First-principles data

crystal & system & theory & remark & result \\
\hline
H-terminated Ge(111) & reaction BCl3(g) + H* → BCl2* + HCl(g) (exchange with a surface group; the two bonds swap partners) at a surface Ge atom, A = 1.25 nm² per surface cell & RPBE//r²SCAN+rVV10 & not checked against measurements & activation barrier (from the adsorbed state) 1.50 eV; transition-state energy (relative to the separated reactants) 1.95 eV; reverse barrier (from the adsorbed products) 1.03 eV; overall barrier (largest rise from any state to a later one, desorption included) 1.95 eV \\
unpassivated β-Si3N4 (0001) surface & etch step *NH + HCl(g) → Cl (on 1 Si) + *NH-H (HCl splitting its H-Cl bond; once the site has reacted with 1 HCl), simulation cell of 1.50 nm² & r²SCAN+rVV10 & not checked against measurements; no saddle was found; the surface is metastable, as it has a lower form & activation barrier (from the start of the path) 0.00 eV \\
α-cristobalite SiO2(101) with 4.9 single silanols per nm² & etch step (*O)3SiF + H2O(g) → (*O)2SiF(OH) + *OH (H2O breaking the Si-O back bond), 1.63 nm² cell & RPBE//r²SCAN+rVV10 & r2SCAN+rVV10 missed its lab check on barriers; a higher saddle may lie on the way & activation barrier (from the adsorbed state) 1.95 eV; transition-state energy (relative to the separated reactants) 1.60 eV; reverse barrier 0.50 eV \\
clean Si(001)-2×1 with one C atom at the nearest top-layer site of the same type, not bonded to the site & reaction PH3(g) → PH2* + H* (dissociative adsorption) at the two atoms of one dimer (bare Si and bare Si), A = 2.36 nm² per surface cell & HSE06-D3(BJ)//r²SCAN+rVV10 & r2SCAN+rVV10 missed its lab check on barriers & activation barrier (from the adsorbed state) 0.76 eV; transition-state energy (relative to the separated reactants) -0.61 eV; reverse barrier 1.83 eV \\
(2×1)-reconstructed Si(100) surface with each dimer atom capped by a single H & etch step (*Si)2(*SiH)SiH + HCl(g) → (*Si)2SiHCl + *SiH2 (HCl breaking the Si-Si dimer bond; biaxially strained by -2%), simulation cell of 1.14 nm² & HSE06-D3(BJ)//r²SCAN+rVV10 with a CCSD(T) cluster correction & r2SCAN+rVV10 missed its lab check on barriers & activation barrier (from the adsorbed state) 1.63 eV; transition-state energy (relative to the separated reactants) 1.48 eV; reverse barrier 2.38 eV; overall barrier (largest rise from any state to a later one) 1.63 eV \\
AlN(10-10) with each surface Al terminated by one F and each surface N by one H & etch step *AlF + *NH + HF(g) + H2O(g) → *AlF-F + *NH-H + H2O(g) (HF splitting its H-F bond over AlF and NH, with H2O as the proton's relay), simulation cell of 0.93 nm² & r²SCAN+rVV10 & not checked against measurements & activation barrier (from the adsorbed state) 1.43 eV; transition-state energy (relative to the separated reactants) 0.17 eV; reverse barrier (from an intermediate) 0.25 eV; overall barrier (largest rise from any state to a later one, desorption included) 2.12 eV \\
fluorinated (-111) facet of m-HfO2 carrying 18.3 F per square nanometre & ligand transfer F* + BCl3 → Cl* + BFCl2, which hands Cl to a top Hf atom (originally bonded to 5 F and 3 O; already with 1 Cl in place of as many F), surface area of 1.31 nm² per cell & HSE06-D3(BJ)//r²SCAN+rVV10 & r2SCAN+rVV10 missed its lab check on barriers; a lower path may exist; a surface atom is also pulled from its site; the starting surface has a lower form; the surface is metastable, as it has a lower form & activation barrier (from the adsorbed state) 0.90 eV; transition-state energy (relative to the separated reactants) 0.40 eV; reverse barrier (from the adsorbed products) 0.97 eV; overall barrier (largest rise from any state to a later one, desorption included) 0.90 eV \\
Si0.5Ge0.5(100) surface with OH on the Si atom and H on the Ge atom of every dimer, on alternating sides of the dimer row & etch step (*Ge)(*GeH)(*Si)Si(OH) + H2O(g) + H2O(g) → (*Ge)(*Si)Si(OH)2 + *GeH2 + H2O(g) (H2O breaking the Si-Ge dimer bond, with a second H2O as the proton's relay), reactant geometry at Si: r(Si–O) = 1.66, r(Si–Si) = 2.36, r(Si–Ge) = 2.40 and 2.46 Å, scissile bond 2.46 Å, A_cell = 1.22 nm² & HSE06-D3(BJ)//r²SCAN+rVV10 & r2SCAN+rVV10 missed its lab check on barriers; a higher saddle may lie on the way; one random arrangement of the alloy & activation barrier (from the adsorbed state) 1.12 eV; transition-state energy (relative to the separated reactants) -0.08 eV; reverse barrier (from the adsorbed products) 1.47 eV \\
bare Ru(0001) & reaction WF6 → WF5* + F*, 1.01 nm² cell & RPBE//r²SCAN+rVV10 & r2SCAN+rVV10 missed its lab check on barriers; a higher saddle may lie on the way & activation barrier (from the adsorbed state) 0.20 eV; transition-state energy (relative to the separated reactants) 1.15 eV \\
bare copper(110) & reaction BuSH → SH* + C4H9* (BuSH = butanethiol), A = 1.08 nm² per cell & r²SCAN+rVV10 & this method missed its lab check on barriers & activation barrier (from the adsorbed state) 1.06 eV; transition-state energy (relative to the separated reactants) -0.32 eV \\
Cu2O(100) with 5.6 bridging OH per nm² (a model of copper's native oxide), carrying the product of Mo(CO)6 → Mo(CO)5* + CO & reaction Mo(CO)5* + H2 → Mo(CO)4(H2)* + CO, A = 1.43 nm² per cell & r²SCAN+rVV10 & not checked against measurements; a lower path may exist; the ligand could probably leave far faster unaided & activation barrier (from the adsorbed state) 1.16 eV; transition-state energy (relative to the separated reactants) 1.07 eV \\
bare W(110) & reaction Et2S → C2H5S* + C2H5* (Et2S = diethyl sulfide), 1.13 nm² cell & r²SCAN+rVV10 & this method missed its lab check on barriers & activation barrier (from the adsorbed state) 0.78 eV; transition-state energy (relative to the separated reactants) -1.71 eV \\
H/GaN(000-1) & reaction GaH(g) + H* → GaH2* (insertion in a surface bond) at a surface N atom, 3/4 ML H, 1.05 nm² supercell & RPBE//r²SCAN+rVV10 & not checked against measurements & activation barrier (from the adsorbed state) 1.24 eV; transition-state energy (relative to the separated reactants) 0.43 eV; reverse barrier 1.30 eV \\
clean GaAs(110) & reaction PH3(g) → PH2* + H* (dissociative adsorption; PH2 goes to the Ga atom and H to the As atom) at two top atoms that surface each other across a trough (bare Ga and bare As), 1.35 nm² cell & rev-vdW-DF2//r²SCAN+rVV10 & r2SCAN+rVV10 missed its lab check on barriers & activation barrier (from the adsorbed state) 0.63 eV; transition-state energy (relative to the separated reactants) -0.03 eV; reverse barrier 0.13 eV \\
amorphous Al2O3 with 7.2 OH per nm², carrying the product of Ru(dmbd)(CO)3 → Ru(dmbd)(CO)2* + CO & reaction Ru(dmbd)(CO)2* + H2 → RuH(CO)2(dmbd·H)*, 1.11 nm² cell & optB88-vdW//r²SCAN+rVV10 & not checked against measurements; a higher saddle may lie on the way; an unconfirmed saddle; one patch of a glass that a learned potential made; the slab has a lower form & activation barrier (from the adsorbed state) 1.10 eV; transition-state energy (relative to the separated reactants) 0.96 eV \\
bare Mo(110) & reaction AcOH → C2H3O2* + H* (by C-H scission; AcOH = acetic acid), 1.12 nm² cell & r²SCAN+rVV10 & this method missed its lab check on barriers; the adsorbed molecule has a nearly broken bond & activation barrier (from the adsorbed state) 0.71 eV \\
(111) surface of diamond covered with hydrogen except at the reaction site & reaction C2H4(g) → C2H4* (addition to dangling bonds; one C atom bonds to the bare site) at a bare C atom, H on an adjacent C, 0.88 nm² surface cell & HSE06-D3(BJ)//r²SCAN+rVV10 & r2SCAN+rVV10 missed its lab check on barriers; a barrierless path may exist & activation barrier (from the adsorbed state) 0.31 eV; transition-state energy (relative to the separated reactants) 0.10 eV; reverse barrier 0.78 eV; overall barrier (largest rise from any state to a later one) 0.31 eV \\